DFT results

- Fe2TaZn (space group Fm-3m, no. 225): r²SCAN interband ε2 (0.5 eV) 60, interband ε2 (0.75 eV) 46, interband ε2 (1 eV) 39, interband ε2 (1.25 eV) 31, interband ε2 (1.5 eV) 22, interband ε2 (2 eV) 16
- Ir3Mg (space group Imm2, no. 44): r²SCAN interband ε2 (3 eV) 21, interband ε2 (5 eV) 6.8
- Ca2GaLaO (space group P4/mmm, no. 123): r²SCAN interband ε2 (0.5 eV) 22, interband ε2 (0.75 eV) 20, interband ε2 (1 eV) 16, interband ε2 (1.25 eV) 15, interband ε2 (1.5 eV) 18, interband ε2 (2 eV) 15
- ScZrCSe (space group P63mc): r²SCAN interband ε2 (0.5 eV) 0.03, interband ε2 (0.75 eV) 0.39, interband ε2 (1 eV) 1.3, interband ε2 (1.25 eV) 3.9, interband ε2 (1.5 eV) 7.6, interband ε2 (2 eV) 9.1
- Sr2PdIn2 (space group C2/m): r²SCAN interband ε2 (3 eV) 5.5, interband ε2 (5 eV) 3.3
- As2LaRh2 (space group I4/mmm, no. 139): r²SCAN interband ε2 (3 eV) 9.0, interband ε2 (5 eV) 8.3
- CeCuGa3 (space group I4mm, no. 107): r²SCAN interband ε2 (3 eV) 18, interband ε2 (5 eV) 8.1
- Au5Ge2Li5 (space group R-3m, no. 166): r²SCAN interband ε2 (0.5 eV) 25, interband ε2 (0.75 eV) 32, interband ε2 (1 eV) 36, interband ε2 (1.25 eV) 31, interband ε2 (1.5 eV) 28, interband ε2 (2 eV) 16
- NiP8Ta (space group P-31c, no. 163): r²SCAN interband ε2 (0.5 eV) 67, interband ε2 (0.75 eV) 43, interband ε2 (1 eV) 41, interband ε2 (1.25 eV) 35, interband ε2 (1.5 eV) 26, interband ε2 (2 eV) 19
- NbTa2Zn (space group P2_1/m, no. 11): r²SCAN interband ε2 (3 eV) 16, interband ε2 (5 eV) 13
- La3Cu4Al4 (space group I-43m): r²SCAN interband ε2 (3 eV) 11, interband ε2 (5 eV) 7.4
- HgCd2O3 (space group Imm2): r²SCAN interband ε2 (0.5 eV) 5.8, interband ε2 (0.75 eV) 4.9, interband ε2 (1 eV) 4.1, interband ε2 (1.25 eV) 3.5, interband ε2 (1.5 eV) 3.1, interband ε2 (2 eV) 2.6
- Na2RbTe2 (space group P2_1/m, no. 11): r2SCAN+rVV10 interband ε2 (0.5 eV) 0.06, interband ε2 (0.75 eV) 0.07, interband ε2 (1 eV) 0.08, interband ε2 (1.25 eV) 0.08, interband ε2 (1.5 eV) 0.09, interband ε2 (2 eV) 0.15
- ZrTiMn2 (space group P4/mmm): r²SCAN interband ε2 (0.5 eV) 42, interband ε2 (0.75 eV) 26, interband ε2 (1 eV) 22, interband ε2 (1.25 eV) 19, interband ε2 (1.5 eV) 15, interband ε2 (2 eV) 11
- La3Rh9Sn3Si2 (space group P-62m): r²SCAN interband ε2 (0.5 eV) 49, interband ε2 (0.75 eV) 36, interband ε2 (1 eV) 42, interband ε2 (1.25 eV) 35, interband ε2 (1.5 eV) 24, interband ε2 (2 eV) 17
- AsLa2Ni3 (space group Fmmm, no. 69): r²SCAN interband ε2 (3 eV) 11, interband ε2 (5 eV) 7.1